Computed values

Task: estimate the DFT code (r2SCAN) result for Si with 30% Ge, doped with 10^15.4 cm⁻³ Zn, grown at 700 °C (remark: in holes, at the solubility limit).
Answer: log10 of the doping limit per cm³ 15.78

Q: What does VASP (PBEsol) give for SnS, doped with 10^18.33 cm⁻³ Na, grown at 360 °C with anion share 1 (remark: an upper limit)?
A: The log10 of the compensating charge per cm³ is 12.

Task: estimate the r2SCAN result for Ba3Tm2O5Cl2 (I4/mmm, no. 139).
Answer: formation energy -3.40 eV per atom

Q: What does r2SCAN+rVV10 give for PbThOS2 (P4/nmm, no. 129)?
A: The exfoliation energy is 27.9 meV/Å² and the exfoliation energy without the dispersion term is 9.9 meV/Å².

Q: What does the study of a defect (r2SCAN, against HSE06's band edges) give for P_S in Li2Mg3S4 (R-3m, no. 166)?
A: The defect's formation energy in mid-gap, under the growth that favours it is 0.66 eV.

Task: estimate the r2SCAN result for AgCdInS3 (Cc, no. 9).
Answer: volume 25.0 Å³ per atom

Q: What does r2SCAN give for WMo7N12 (Cm)?
A: The formation energy is -0.50 eV per atom.

Q: What does r2SCAN+rVV10 give for the (01-12) face of anti-CdI2-type tantalum hemicarbide?
A: The work function is 3.81 eV.